At the the study of a defect (r2SCAN, against HSE06's band edges) level, a scandium substitutional on zirconium in ferroelectric orthorhombic zirconia shows an impurity formation energy for a Fermi level at the center of the band gap of -0.15 eV.
At the the study of a defect (r2SCAN, against HSE06's band edges, with one trapped carrier's self-interaction removed) level, a magnesium substitutional on scandium in orthorhombic lanthanum scandate shows an impurity formation energy for a Fermi level at the center of the band gap of -0.73 eV.
According to the study of a defect (r2SCAN, against HSE06's band edges, with one trapped carrier's self-interaction removed), an arsenic substitutional on selenium in TeSeO4 in Ima2 has an impurity formation energy for a Fermi level at the center of the band gap of 0.02 eV.
At the the study of a defect (r2SCAN+rVV10, against HSE06's band edges, with one trapped carrier's self-interaction removed) level, a lithium substitutional on magnesium in Mg5Te4Se in P3m1 shows an impurity formation energy for a Fermi level at the center of the band gap of 0.13 eV.
According to the study of a defect (r2SCAN, against HSE06's band edges, with one trapped carrier's self-interaction removed), a lithium substitutional on zinc in B4 zinc oxide has an impurity formation energy for a Fermi level at the center of the band gap of 0.76 eV.
According to the study of a defect (r2SCAN, against HSE06's band edges), a beryllium substitutional on aluminum in Al3YN4 in Cm has an impurity formation energy for a Fermi level at the center of the band gap of 1.07 eV.
At the the study of a defect (r2SCAN, against HSE06's band edges) level, Zr on Ta's site in LiTa3O8 in P21/c shows an impurity formation energy for a Fermi level at the center of the band gap of 0.46 eV.
At the the study of a defect (r2SCAN+rVV10, against HSE06's band edges) level, Li on Zn's site in CdZn4Te4Se in Imm2 shows an impurity formation energy for a Fermi level at the center of the band gap of 0.02 eV.
At the the study of a defect (r2SCAN, against HSE06's band edges) level, a beryllium substitutional on aluminum in Al3InP4 in P-43m shows an impurity formation energy for a Fermi level at the center of the band gap of 0.37 eV.
At the the study of a defect (r2SCAN, against HSE06's band edges) level, a boron substitutional on silicon in TiSi2O6 in C2/c shows an impurity formation energy for a Fermi level at the center of the band gap of 1.10 eV.
According to the study of a defect (r2SCAN+rVV10, against HSE06's band edges, with one trapped carrier's self-interaction removed), Na on Sr's site in Sr3Ge2Se7 in P21/c has an impurity formation energy for a Fermi level at the center of the band gap of -0.20 eV.